Q: What does LDA give for a thin (010)-oriented layer of FeSb2 (iron diantimonide) (about 13 Å thick) (remark: doubtful)?
A: The WF is 4.78 eV.